{"compound": "monoclinic SrSb3Te6", "space_group": "P21/m, No. 11", "method": "r²SCAN+rVV10", "per-atom electron population of the occupied Sb(5s) states": 1.9, "occupied Sb 5s band center relative to the Fermi level [eV]": -8.83, "per-atom electron population of the occupied Sb(5p) states": 2.7, "per-atom electron population of the occupied Te(5s) states": 1.9, "occupied Te 5s band center relative to the Fermi level [eV]": -10.74, "per-atom electron population of the occupied Te(5p) states": 4.4}
{"compound": "Ag5Zn2Ga4", "space_group": "C2/m", "method": "DFT-r2SCAN", "unscreened free-carrier plasma energy ħω_p [eV]": 5.83, "unscreened plasma energy (minimum over polarisation directions) [eV]": 5.31, "lowest volume plasmon energy Ep [eV]": 11.88, "localized surface plasmon resonance quality factor −ε1/ε2 at 633 nm": 0.66, "total solar absorptance of an opaque surface [%]": 24, "luminous transmittance of a 10 nm thick film [%]": 15}